Calculated properties

When an In atom (bonded to 6 O; 3.79 Å from the defect) at an O vacancy with one H 3.2 Å away (charge -1; as H on metal; the missing O was bonded to 1 In and 2 Ga; the metals nearest to the vacant site are In at 1.7 Å, Ga at 1.7 Å, Ga at 2.2 Å, Ga at 2.6 Å and Ga at 3.5 Å) in In-Ga-O in the amorphous phase (In:Ga at. ratio 1:1) is calculated with r2SCAN meta-GGA (remark: not checked against measurements; a learned potential made the glass; metals trap two of the electrons, and in HSE06 such forms are almost never as stable as charge +1; includes a lasting rearrangement of the glass; without the cell's charged background, about 0.2 eV higher per unit of positive charge; with the core hole its sign may differ), the initial-state In 1s core-level shift (CLS) from the mean In binding energy in the defect-free film is -0.52 eV and the initial-state In 1s core-level binding energy shift relative to the same atom in the defect-free structure is 0.08 eV.

We ran r2SCAN meta-GGA on an In atom (bonded to 6 O; 3.75 Å from the defect) at interstitial H (charge -1; as H on metal; nearest metals In at 1.9 Å, In at 2.7 Å, In at 2.9 Å, In at 3.1 Å and In at 3.2 Å) in amorphous In2O3 (remark: not checked against measurements; a learned potential made the glass; usually not the lowest form at this charge; without the cell's charged background, about 0.2 eV higher per unit of positive charge; with the core hole its sign may differ) and found that its initial-state In 1s core-level shift (CLS) from the mean In binding energy in the defect-free film is -0.04 eV and its initial-state In 1s core-level binding energy shift relative to the same atom in the defect-free structure is -0.01 eV.